Calculated properties

- Ru(acac)(CO)2 adsorbed on Ru(0001) precovered with 15.7 Si per nm², 1.59 nm² cell, acac: acetylacetonate: rev-vdW-DF2 (remark: this method missed its lab check on clean surfaces; the search may have missed a lower arrangement of the layer; it binds differently on the clean surface) adsorption energy relative to that on the clean surface (positive = destabilized) 0.15 eV